Calculations on Mn substituting for Si at the Σ11 (113)[1-10] symmetric tilt grain boundary in fluorite CoSi2 (substituting for Si 2.4 Å from the boundary plane, one solute atom per 0.94 nm²) with r²SCAN (remark: not checked against measurements) yield a segregation energy from a substitutional site in bulk CoSi2 (negative if bound) of -0.51 eV.